{"formula": "SiC", "sg": "No. 186", "case": "In replacing Si at the C-core Frank partial of vacancy type, 4H polytype, Burgers vector 1/4[0001], line along ⟨11-20⟩, fault plane (0001), lowest core structure found, one defect per 12.3 Å of line", "xc": "r2SCAN", "remark": "not checked against measurements", "transition level above the bulk valence band (+1/0, at the core) [eV]": 0.87, "transition level above the bulk valence band (0/-1, at the core) [eV]": 1.26, "transition level above the bulk valence band (0/-1, in the bulk) [eV]": 0.22}